DFT results

- reaction Ir(C2H4)2(Cp)* + O* → Ir(cyclo[CCHCHCHCH])(C2H4)2* + OH* on Ir(100): RPBE//rev-vdW-DF2 (remark: this method puts whole depositions too far uphill; an adsorbate's ring lies on the surface, and has nearly left its metal) surface reaction energy ΔE, each adsorbate in its own cell -2.63 eV